Computed values

| formula | system | method | remark | result |
|---|---|---|---|---|
| CH<sub>3</sub>CHI on the (0001) surface of ruthenium precovered with 2.0 CH<sub>2</sub>CHCHCH<sub>2</sub> species per nm² | slab cell with a surface area of 1.02 nm² | r²SCAN+rVV10//rev-vdW-DF2 | the same calculation in rev-vdW-DF2 missed its lab check on clean surfaces; an adsorbed state may be short-lived | formation energy (gas-phase references: CH<sub>4</sub>, HI, H<sub>2</sub>) 2.17 eV; change in adsorption energy relative to the clean surface (positive = weaker binding) 0.24 eV |
| OH adsorbed on Ir(111) precovered with 1.9 hfac per nm² | 1.61 nm² cell, hfac: hexafluoroacetylacetonate | r²SCAN+rVV10//rev-vdW-DF2 | the same calculation in rev-vdW-DF2 missed its lab check on clean surfaces; the layer rearranges into a higher form than its reference, and a lower one may exist | formation energy w.r.t. H<sub>2</sub>O(g) + H<sub>2</sub>(g) -0.04 eV |